Formula	System	Theory	Remark	Thermochemical threshold energy at 0 K [eV]
the gas-phase ion-pair formation e⁻ + HfF(OH)3 → HfF(OH)2⁺ + OH⁻ + e⁻	-	PBE0-D3(BJ)//ωB97X-D3(BJ)	not checked against measurements	10.85
gas-phase ion-pair formation e⁻ + TeH(SiMe3) → TeH⁻ + SiMe3⁺ + e⁻	-	r²SCAN-D4//ωB97X-D3(BJ)	not checked against measurements	7.09
the gas-phase dissociative ionization e⁻ + Sn(allyl)Cl3 → SnCl3 + allyl⁺ + 2 e⁻	-	r²SCAN-D4//ωB97X-D3(BJ)	not checked against measurements	10.19
the gas-phase dissociative electron attachment e⁻ + WCp(NO) → WCp + NO⁻	-	B2GP-PLYP-D3(BJ)//ωB97X-D3(BJ)	not checked against measurements; a ground state's spin is unsure; a structure keeps a stray imaginary mode	3.62
electron-induced dipolar dissociation of gaseous SOF<sub>2</sub> into O⁻ and SF<sub>2</sub>⁺	-	ωB97M-V//ωB97X-D3(BJ)	not checked against measurements	14.01
electron-attachment-induced fragmentation of vapor-phase ZrOI into ZrI⁻ and neutral O	-	ωB97M-V//ωB97X-D3(BJ)	not checked against measurements	6.53
electron-induced dipolar dissociation of gaseous BaCl<sub>2</sub> into Cl⁻ and BaCl⁺	-	PBE0-D3(BJ)//ωB97X-D3(BJ)	not checked against measurements	6.38
gas-phase dissociative electron attachment e⁻ + AlMe(NCO) → Al(NCO)⁻ + CH3	-	B2GP-PLYP-D3(BJ)//ωB97X-D3(BJ)	not checked against measurements	1.31
the gas-phase dissociative ionization e⁻ + n-C6H14 → CH3CH2CH2CH2CH2⁺ (rearranged) + CH3 + 2 e⁻	parent molecule: hexane	ωB97M-V//ωB97X-D3(BJ)	-	10.62
gas-phase dissociative electron attachment e⁻ + RhMe(CO) → Rh(CO)⁻ + CH3	-	B2GP-PLYP-D3(BJ)//ωB97X-D3(BJ)	not checked against measurements	0.76
gas-phase dissociative ionization e⁻ + AlH(vinyl) → AlH + C2H3⁺ + 2 e⁻	-	PBE0-D3(BJ)//ωB97X-D3(BJ)	not checked against measurements	11.11
gas-phase negative ion formation via e⁻ + ClNO → NCl + O⁻	-	r²SCAN-D4//ωB97X-D3(BJ)	not checked against measurements	3.86